{"formula": "IrBi2", "sg": "Pnma", "xc": "DFT-r2SCAN", "atomic volume [A^3/atom]": 26.6}
{"formula": "enargite Cu3AsS4", "xc": "DFT-r2SCAN", "remark": "the crystal is unstable", "negative of the reaction energy for O2 uptake [eV per molecule]": 3.51}
{"formula": "orthorhombic Cs2PbSn", "sg": "Pnn2, no. 34", "xc": "r2SCAN+rVV10", "formation enthalpy [eV per atom]": -0.30}
{"formula": "monoclinic LiSbO2", "sg": "C2/c, no. 15", "xc": "r2SCAN+rVV10", "calculated density [g/cm³]": 4.43, "formation energy ΔEcp relative to the most competing phases [meV atom⁻¹]": 57, "cohesive energy [eV per atom]": 4.25}